First-principles data

F at the Σ3 (111)[1-10] symmetric tilt grain boundary in bcc Mo, one solute atom per 0.69 nm² | RPBE (remark: only its sign in r2SCAN was checked against measurements) | Rice-Wang change in the work of separation per solute atom (negative if embrittling) (solute at its most stable site on either fracture surface): -3.45 eV
a-InGaZnO (In:Ga:Zn = 1:3:2), Ga atom (bonded to 5 O; to 4 O without the defect; 3.20 Å from the defect) at an O vacancy (charge +2; the missing O was bonded to 1 In and 2 Ga; nearest metals Ga at 2.3 Å, In at 2.3 Å, Ga at 2.8 Å, Ga at 3.2 Å and Ga at 3.2 Å) | DFT (r2SCAN) (remark: not checked against measurements; a learned potential made the glass; without the cell's charged background, about 0.2 eV higher per unit of positive charge; with the core hole its sign may differ) | initial-state Ga 1s binding-energy shift (relative to its element's mean in the defect-free film): 0.18 eV | initial-state Ga 1s binding-energy shift (relative to the same atom without the defect): 0.18 eV